First-principles data

| compound | symmetry | method | remark | alloy formation enthalpy from the C2/m parent compounds Pb2SnMgTe4 and Pb2SnMgS4 [meV/atom] |
|---|---|---|---|---|
| Pb2SnMgTeS3 | P-1 | optPBE-vdW | doubtful: it includes the strain energy of another functional's geometry | 48.02 |